ZnSO4 in Pnma by r2SCAN -> calculated electronic band gap 4.8 eV